| formula | space group | method | energy of formation [eV per atom] |
|---|---|---|---|
| SnAl2GeP4 | Fmm2 | DFT-r2SCAN | -0.2 |